According to r²SCAN+rVV10, CsK2CuS2 [Pnnm] has an electron effective mass for density of states calculations of 0.52 m_e, a Nc at room temperature of 9.3e+18 per cm³, an energy separation between the two lowest conduction bands of 0.86 eV, a mh* of 3.7 m_e, a hole density-of-states effective mass of 8.4 m_e and an effective valence band density of states (300 K) of 6.2e+20 per cm³.

According to r²SCAN, Pd2RhV2 [#139] has a net magnetic moment μ of 0.0 μ_B/atom.

At the r²SCAN+U+rVV10 level, FeYTlCl6 [#5] shows an electron effective mass for density of states calculations of 8.4 m_e, a Nc at room temperature of 6.1e+20 per cm³, an energy separation to the next conduction band of the same spin of 0.14 eV, a separation between the spin-up and spin-down conduction band minima of 1.02 eV, a mh* of 17 m_e and a hole density-of-states effective mass of 9.5 m_e.

At the r²SCAN level, VAu3 [P4/mmm] shows a ρλ product along the least favorable axis of 19.9 ×10⁻¹⁶ Ω m².